When S-decorated O vacancy near the interface of amorphous Al2O3 on amorphous InGaZnO4 (2.0 Å into the a-Al2O3 from interface 1) is calculated with r2SCAN meta-GGA (remark: one site in one model; shallow levels aren't counted), the lowest-formation-energy charge state with the Fermi level at the valence band edge of amorphous InGaZnO4 is 2 e and the equilibrium defect charge in the n-type limit, EF = EC of amorphous InGaZnO4 is 0.00 e.
When Al_Ga+F near the a-SiO2/a-InGaZnO4 interface (model 2) (4.1 Å into the a-InGaZnO4 from interface 1) is calculated with HSE06 hybrid DFT (remark: one site in one model; shallow levels aren't counted; includes a wider rearrangement of the stack), the lowest-formation-energy charge state with the Fermi level at the valence band edge of amorphous InGaZnO4 is 1 e and the equilibrium defect charge in the n-type limit, EF = EC of amorphous InGaZnO4 is -1 e.